Computed values

Task: estimate the r²SCAN result for MoCu6 in P-1, #2 (spin polarization neglected).
Answer: ρ 9.31 g/cc, E_coh 4.09 eV/atom and N(E_F) 0.36 per eV per atom

Task: estimate the r²SCAN result for barium dimolybdate (BaMo2O7) in P21/c, #14.
Answer: magnetic moment 0.00 μB per atom